First-principles data

formula, symmetry, case, theory, remark, result
MoCr₄Ga, "F4̄3m, no. 216", -, r²SCAN, -, density 8.195 g/cm³; mean distance to the nearest neighbour 2.508 Å; lattice constant a 6.716 Å; mean distance from the Ga site to its 16 nearest neighbours 2.815 Å
ZrHfSe2Te2, P2/m, +3% uniaxial strain along [100], HISS, -, calculated band gap 0.19 eV
RhAgF6, R-3, -, SevenNet-0 (machine-learned potential), doubtful: it relaxed to a cell whose proportions differ from the given one's by over 8%, lowest optical phonon at the zone centre (negative if imaginary) 74.97 cm⁻¹
Hg₅Se₄Te, "R3m, no. 160", +3% biaxial strain in the (0001) plane, Stillinger-Weber (force field), -, "energy relative to the unstrained cell 12.58 meV/atom; mean in-plane stress, positive in tension 2.271 GPa"
Co₅RuAl₆, "Cmmm, no. 65", -, r²SCAN, -, bulk modulus 202 GPa
Hf5Pd, Cmmm, -0.5% uniaxial strain along [100], PET-OMAD-S (machine-learned potential), -, "energy relative to the unstrained cell 0.160 meV/atom; uniaxial stress, positive in tension -0.495 GPa"
BaAgCuBi₂, "P4/nmm, no. 129", -, r²SCAN, -, density 8.844 g/cm³; mean distance to the nearest neighbour 2.953 Å; lattice constant a 4.906 Å; lattice constant c 11.34 Å; mean distance from the Bi site to its first shell of neighbours 2.853 Å
Pd₆CuAl₂, "Fmmm, no. 69", -, r²SCAN, -, bulk modulus 173 GPa
InGaAlSb₃, "I4mm, no. 107", -, SCAN, -, density of states within about 0.2 eV of the Fermi level 0.465 states/eV per atom
PdAu2AgIn2, R3m, -, HSE06, -, calculated band gap 0.00 eV
BaRu₂SiP, "I4mm, no. 107", -, PET-OMat-S (machine-learned potential), -, lowest optical phonon at the zone centre (negative if imaginary) 85.26 cm⁻¹
CsMgIrCl₆, "P312, no. 149", -, DD-r2SCANH, -, calculated band gap 5.67 eV